DFT results

Task: estimate the DD-r2SCAN result for Sr on Zr's site next to interstitial H in monoclinic ZrO2 (P21/c) (in its lowest form at each charge) (remark: not checked against measurements).
Answer: lowest eigenvalue of the elastic dipole tensor in charge state -1, with the Fermi level at the VBM (positive for lattice expansion) 16.3 eV, intermediate principal value of the elastic dipole tensor (positive = expansive) for charge state -1, Fermi level at the VBM 21.5 eV and largest principal value of the elastic dipole tensor in charge state -1 with the Fermi level at the VBM (positive for lattice expansion) 26.3 eV

Q: What does HSE06 give for a C–N defect pair (C_Si–N_Si) in silicon (Si) (total magnetization (μB): 1 for q = 0, 0 for q = -1) (remark: such energies were too low in their lab check)?
A: The vertical emission energy for recombination of a conduction band electron with the defect in charge state 0 is 0.44 eV, the vertical photoionisation energy for electron release from charge state -1 is 0.68 eV, the vertical emission energy for radiative hole capture at charge state -1 is 0.46 eV and the E_opt (vertical), hole photoionization to the valence band from charge 0 is 0.70 eV.